DFT results

Calculations on InGa<sub>3</sub>Al<sub>2</sub>P<sub>6</sub> (No. 8) with PET-OMAD-S (machine-learned potential) yield a Voigt–Reuss–Hill shear modulus of 39.73 GPa, a polycrystalline Young's modulus (Hill) of 101.7 GPa, a ν<sub>H</sub> of 0.280, a Vickers hardness H<sub>V</sub> from an empirical formula of 5.999 GPa, a longitudinal sound speed in the polycrystalline material of 5.928 km s⁻¹ and an aggregate shear-wave velocity V<sub>S</sub> of 3.275 km s⁻¹.
With PBEsol, we obtain for SrSnSSe (No. 25) a Voigt–Reuss–Hill shear modulus of 21.99 GPa, a polycrystalline Young's modulus (Hill) of 56.52 GPa, a ν<sub>H</sub> of 0.285, a longitudinal sound speed in the polycrystalline material of 3.885 km s⁻¹ and an aggregate shear-wave velocity V<sub>S</sub> of 2.131 km s⁻¹.